Simulation summary

According to DFT-r2SCAN, a regular Si-O bond near the interface of SiO2 on Si(001) (0.7 Å into the amorphous SiO2 from interface 1, total charge 0, reaction: among the atoms of Si-O + H2O, a step that breaks O-H and forms Si-O and O-H) (remark: one path at one site in one model; the reactants have a lower arrangement; not checked against measurements) has a relative energy of the initial state (zero: separated neutral site and H2O gas molecule) of 0.17 eV.

According to HISS, ordinary Al–O bond in the vicinity of the interface of amorphous Al2O3 on amorphous In3GaZn2O8 (2.8 Å into the amorphous Al2O3 from interface 2, total charge 0, reaction: Al-O + H2O → Al-OH + H-O) (remark: one path at one site in one model; the bonds that change differ from those named; may include a change elsewhere in the stack; not checked against measurements) has a relative energy of the initial state (zero: separated neutral site and H2O gas molecule) of 0.10 eV, an energy of the transition state with respect to the neutral site plus free H2O of 0.52 eV and a final-state energy relative to the isolated neutral site and gas-phase H2O of 0.31 eV.

According to DFT-r2SCAN, a regular In-O bond near the interface of amorphous HfO2 on amorphous InGaZn4O7 (0.7 Å into the amorphous InGaZn4O7 from interface 2, total charge 0, reaction: among the atoms of In-O + H2O, a step that breaks Zn-O, O-Hf, Hf-O, Hf-O and O-H and forms In-O, Zn-O, Hf-O and O-H) (remark: one path at one site in one model; not checked against measurements) has a relative energy of the initial state (zero: separated neutral site and H2O gas molecule) of -0.43 eV and a final-state energy relative to the isolated neutral site and gas-phase H2O of -0.41 eV.

At the HISS level, an O vacancy near the interface of SiO2 on the ±c polar faces of 4H-SiC (0.9 Å into the amorphous SiO2 from interface 1, the Si face, (0001), of 4H-SiC against SiO2, total charge 0, reaction: Si-Si + H2O → Si-OH + H-Si) (remark: one path at one site in one model; the bonds that change differ from those named; an end point may not be fully relaxed; not checked against measurements) shows a relative energy of the initial state (zero: separated neutral site and H2O gas molecule) of -0.23 eV and a final-state energy relative to the isolated neutral site and gas-phase H2O of -0.71 eV.

At the HISS level, near-interface regular Ge-Ge bond in GeO2 on Ge(001) (1.1 Å into the Ge from interface 1, total charge 0, reaction: Ge-Ge + H2O → Ge-OH + H-Ge) (remark: one path at one site in one model; not checked against measurements) shows a relative energy of the initial state (zero: separated neutral site and H2O gas molecule) of 0.02 eV, an energy of the transition state with respect to the neutral site plus free H2O of 3.02 eV and a final-state energy relative to the isolated neutral site and gas-phase H2O of 1.64 eV.

According to r²SCAN+rVV10, a regular As-As bond near the Al2O3/As-terminated GaAs(001) interface (1.0 Å into the GaAs from interface 1, the upper As-terminated (001) face of GaAs against Al2O3, total charge 0, reaction: As-As + H2O → As-OH + H-As) (remark: one path at one site in one model; an end point may not be fully relaxed; not checked against measurements) has a relative energy of the initial state (zero: separated neutral site and H2O gas molecule) of -0.66 eV and a final-state energy relative to the isolated neutral site and gas-phase H2O of 0.60 eV.

According to DFT-HSE06, a regular As-As bond near the Al2O3/As-terminated In0.5Ga0.5As(001) interface (1.2 Å into the In0.5Ga0.5As from interface 2, the lower As-terminated (001) face of In0.5Ga0.5As against Al2O3, total charge 0, reaction: As-As + H2O → As-OH + H-As) (remark: one path at one site in one model; an end point may not be fully relaxed; the path dips below its start; not checked against measurements) has a relative energy of the initial state (zero: separated neutral site and H2O gas molecule) of 0.03 eV.

At the HISS level, ordinary Zn–O bond in the vicinity of the interface of amorphous Al2O3 on amorphous InGaZn4O7 (0.1 Å into the amorphous InGaZn4O7 from interface 2, total charge 0, reaction: Zn-O + H2O → Zn-OH + H-O) (remark: one path at one site in one model; the bonds that change differ from those named; an end point may not be fully relaxed; not checked against measurements) shows a relative energy of the initial state (zero: separated neutral site and H2O gas molecule) of 0.36 eV.